DFT results

MgAgP (P4/nmm) by r2SCAN+rVV10 → formation energy per atom -0.34 eV/atom
Ag2Pd2SnSb (P4mm) by OFR2 → DOS within ~0.2 eV of E_F 0.354 states/eV per atom
LaGaSe2 (P2_1), biaxial ε_∥ = +3%, (001) plane by HSE06 (remark: without LO-TO splitting) → maximum zone-center phonon frequency (no LO-TO splitting) 221 1/cm
HfZr3Ge4Sb4 (I4mm) by r2SCAN → computed E_g 0.00 eV
Sr2Fe2OS2Cl2 (I4/mmm), uniaxially strained by -2% along [001] by r2SCAN → total magnetic moment per atom 0.89 μ_B/atom
MgZn2WP4 (I-42m) by r2SCAN → formation energy per atom -0.20 eV/atom
Mg2Zn2CdO5 (Cm) by HSE06 → formation energy per atom -1.88 eV/atom
HfFeIrZn (F-43m), fixed TiFeIrZn cell by PBEsol+DMFT → computed E_g 0.00 eV
ZrMoTe4 (Pmmn) by SCAN+rVV10 → volume per atom 27.5 A^3/atom
HgBe3S2Se2 (Pmm2) by r2SCAN → volume per atom 18.3 A^3/atom
Mg3PtCu2 (P4/mmm) by HISS → computed E_g 0.00 eV
Lu3HfPd4 (Cm), uniaxially strained by +1.6% along [001] by MGGAC → DOS within ~0.2 eV of E_F 0.568 states/eV per atom
BaRuSb (P4/nmm) by MACE-MPA-0 (machine-learned potential) (remark: without LO-TO splitting) → maximum zone-center phonon frequency (no LO-TO splitting) 195 1/cm
HfTi2 (P-6m2) by HSE06 → computed E_g 0.00 eV
InFeF6 (P-1), uniaxially strained by -1.5% along [11-20] by PBEsol0 → largest local magnetic moment (spin contribution) 4.266 μ_B
Zr3Ga5 (Pmmm), fixed Ti3Ga5 cell by HSE06 (remark: without LO-TO splitting) → maximum zone-center phonon frequency (no LO-TO splitting) 312 1/cm